With r2SCAN meta-GGA, we obtain for B6 C3 La2 Th1 (R3̄m) a shear modulus of 112 GPa and a Young's modulus of 272 GPa.

With r2SCAN+rVV10, we obtain for Mo1 Sb2 Se1 (P2₁/c) a net magnetic moment of 0.00 μB/atom.

With r2SCAN+rVV10, we obtain for rock-salt yttrium bismuthide a formation energy of -1.14 eV/atom. In the lab, it shows a formation enthalpy of -44 kcal/mol (NaCl type).

With r2SCAN+rVV10, we obtain for Zn3BeTe4 (I-42m) a density of 5.59 g/cm³, an energy above competing phases of 6 meV/atom and a cohesive energy of 2.88 eV/atom.

With r2SCAN+rVV10, we obtain for Fe1 Ge2 Mn3 (Ibam) an elongation of the equilibrium shape of 1.05, a flatness of the equilibrium shape of 1.18, a mean surface energy of the equilibrium shape of 1.479 J/m², a formation energy of a 5 nm particle of -0.006 eV per atom and a sphericity of the equilibrium shape of 0.92.

Calculations on C32 Ge1 Si31 V64 (P6̄m2) with r2SCAN meta-GGA yield a density of 5.32 g/cm³, an energy above competing phases of 41 meV/atom, a cohesive energy of 5.98 eV/atom and a states at Fermi level of 0.49 per eV per atom.

With r2SCAN meta-GGA, we obtain for the Co3 Mn1 Si4(112̄3) surface (R3) a surface energy of 1.94 J/m2.

Calculations on Na2 S3 Zr1 (C2/m) with HSE06 hybrid DFT yield a calculated band gap of 2.71 eV.

With r2SCAN meta-GGA, we obtain for Be1 Ge2 N4 Zn1 (I4̄) a net magnetic moment of 0.00 μB/atom.

With RPBE, we obtain for H1 Pt10 Sr2 (Cmm2) an adsorption energy of H by RPBE of -0.70 eV.

Calculations on the (010) surface of Y3GaO (Cmcm) with r2SCAN meta-GGA yield an adsorption energy of whole H2 in r2SCAN of -0.37 eV.

With r2SCAN meta-GGA, we obtain for the Cu2 Mg1 Y2(221) surface (P4/mbm) a surface energy of 1.23 J/m2.

Calculations on ThB4 (P4/mbm) with r2SCAN meta-GGA yield a density of 8.42 g/cm³, an energy above competing phases of -137 meV/atom, a cohesive energy of 6.79 eV/atom and a states at Fermi level of 0.21 per eV per atom. Measurements on it find a density of 8.45 g/cm³ (tetragonal) and a cohesive energy of 6.38 eV per atom (tetragonal, atomization energy from thermochemical data at 298 K).

With r2SCAN meta-GGA, we obtain for Al2 Mg2 S3 Te2 (P3̄m1) a volume of 24.7 Å³/atom.

With r2SCAN+rVV10, we obtain for LaCoSi3 (I4mm) an elongation of the equilibrium shape of 1.18, a flatness of the equilibrium shape of 1, a share of the equilibrium shape on its main form of face of 40 %, a mean surface energy of the equilibrium shape of 1.57 J/m², a formation energy of a 5 nm particle of -0.439 eV per atom and a sphericity of the equilibrium shape of 0.95.

With r2SCAN+rVV10, we obtain for the (001) surface of VS3 (P21/m) a surface energy of 0.18 J/m2.